{"compound": "substitutional C at the O site with added H near the interface between amorphous Al2O3 and bixbyite In2O3(001)", "system": "2.5 Å from interface 1, on the bixbyite In2O3 side", "method": "r²SCAN", "remark": "one site in one model; the defect moves or rebonds away from this site; an unsure charge correction; the passivant doesn't stay bonded at the defect; includes a wider rearrangement of the stack; its depth differs with its charge; not checked against measurements", "binding energy (positive if bound) relative to interstitial H 7.3 Å into the bixbyite In2O3 (Fermi level at the VBM of bixbyite In2O3) [eV]": 1.02, "binding energy (positive if bound) relative to interstitial H 7.3 Å into the bixbyite In2O3 (Fermi level at mid-gap of bixbyite In2O3) [eV]": 1.02}